Simulation summary

[r2SCAN meta-GGA] TiW2Re(114) surface [Immm, orthorhombic]: γ_surf = 3.56 J m-2
[r2SCAN+rVV10] MgNbBr6(2-1-16) surface [P-31c, trigonal]: γ_surf = 0.20 J m-2
[r2SCAN+rVV10] CuInSnSe4(001) surface [I-4, tetragonal]: γ_surf = 0.60 J m-2
[r2SCAN meta-GGA] K3AsSe3(100) surface [P213, cubic]: γ_surf = 0.22 J m-2